DFT results

Crystal & Space group & System & Method & Remark & Phonon frequency (below which 50% of the heat is carried) [THz] & Phonon mean free path (below which 50% of the heat is carried) [nm] \\
\hline
bixbyite In2O3 & Ia-3 & Zn(In) defect, C2-symmetric In site, neutral, 1 unpaired electron, 1e20 defects/cm³, 300 K, relaxation-time approximation & r2SCAN + T-matrix and Boltzmann transport & this method missed its lab check; leaves out scattering by the defect's spin or reorientation; the change in the bonds probably reaches beyond the atoms calculated; sensitive to a small gap between the defect's levels & 1.5 & 130 \\
zinc-blende InP & - & Sr(In) defect, BTE-RTA, T = 300 K, q = -1, n_def = 1e20 cm⁻³, carrier-phonon scattering not included & HSE06 (partly with r2SCAN force constants) + T-matrix and Boltzmann transport & the same calculation in r2SCAN missed its lab check on dopants that give free carriers; the defect's scattering is probably a little low & 1.7 & 210 \\